[LC-ωPBE] orthorhombic Sr2CdPBi [Cmc2_1], on the lattice of Ca2CdPBi: theoretical E_gap = 5.20 eV
[N12-SX] Pb3SnMgTe5 [R3m], -3% uniaxial strain along [11-20], other dimensions held: theoretical smallest valence-to-conduction band gap at the same k-point = 0.936 eV